DFT results

* cubic tungsten (W) (space group Im-3m), randomly placed Cl atoms on W sites, 6.0 defects per 100 lattice sites: r2SCAN on PBEsol geometries (remark: many defects may have changed form on relaxing) rough share of the projected density of states at the Fermi level (on W) 98 %, rough share of the projected density of states at the Fermi level (on Cl) 2 %
* zinc blende gallium phosphide (space group F-43m), Sn diffusing interstitially, path: the lowest for long-range travel, charge +2: hybrid DFT (HSE06) (remark: a rival form or path lies close; not checked against measurements) migration volume (positive if pressure raises the barrier) -0.7 Å³, slope of the migration barrier with tensile biaxial strain in the (001) plane (minimum over orientations) -17 meV/%, slope of the migration barrier with tensile biaxial strain in the (001) plane (maximum over orientations) 48 meV/%, slope of the migration barrier with tensile strain under uniaxial stress along [110] (minimum over orientations) -11 meV/%, slope of the migration barrier with tensile strain under uniaxial stress along [110] (maximum over orientations) 45 meV/%
* bare Nb(110) surface, ordered monolayer of the phosphonic acid C4H11O3P (R-PO(OH)2 → RPO3H* + ½ H2, R = butyl), Γ = 4.34 molecules nm⁻², 1/cell: rev-vdW-DF2 (remark: this kind of calculation missed its lab check) monolayer thickness (from the uncoated surface's top atom to the molecules', not counting H) 7.2 Å
* amorphous In-Ga-Zn oxide (In:Ga:Zn = 1:4:1), In atom (bonded to 5 O; 3.93 Å from the defect) at an O vacancy (charge 0; the missing O was bonded to 3 Ga; nearest metals Ga at 1.5 Å, Ga at 1.7 Å, Ga at 2.5 Å, Ga at 3.3 Å and Ga at 3.5 Å): DFT (r2SCAN) (remark: such values missed their lab check, which had only other elements; a learned potential made the glass) quadrupole coupling C_Q of ¹¹⁵In 116 MHz, field-gradient asymmetry η 0.81
* zinc blende indium phosphide, V(P)-C(P), charge +1, spin 1/2, about Cs symmetry, nucleus: In with 3 P at 2.53 to 2.54 Å, with the most spin: r2SCAN on HSE06 geometries (remark: this charge is never the stable one) net spin on the atom (in its Voronoi cell) 0.276 electrons
* amorphous Ga-Zn oxide (Ga:Zn = 1:5), Ga atom (bonded to 4 O at 1.82 to 1.95 Å), defect-free, quenched sample 3: r2SCAN with semicore states (remark: such values missed their lab check; a learned potential made the glass) quadrupole coupling C_Q of ⁷¹Ga 24.2 MHz
* diamond(100)-(2×1), with one H on each dimer atom, etch step (*C)2(*CH)CH + HF(g) → (*C)2(*CH)CF + H2(g) (HF replacing H), 1.01 nm² cell: RPBE//r2SCAN+rVV10 (remark: r2SCAN+rVV10 missed its lab check on barriers) activation barrier (from the adsorbed state) 3.85 eV, transition-state energy (relative to the separated reactants) 3.88 eV, reverse barrier (from the adsorbed products) 3.06 eV, overall barrier (largest rise from any state to a later one, desorption included) 3.88 eV
* cubic cobalt disilicide (CoSi2) (space group Fm-3m), cleavage through a sheet of Zr on Co sites in the (111) plane, fluorite (C1) structure, 2.05 Zr atoms/nm², i.e. 1 per 4 primitive cells of the cleavage plane, no net charge in the cell, fracture between atomic planes separated by 1.53 Å, both surfaces terminated by Si: DFT (r2SCAN) rigid separation energy (at a rigid opening of 0.25 Å) 0.365 J/m², rigid separation energy (at a rigid opening of 0.45 Å) 0.905 J/m², rigid separation energy (at a rigid opening of 0.65 Å) 1.448 J/m², rigid separation energy (at a rigid opening of 0.9 Å) 2.011 J/m², rigid separation energy (at a rigid opening of 1.4 Å) 2.671 J/m², rigid separation energy (at a rigid opening of 2.2 Å) 2.994 J/m²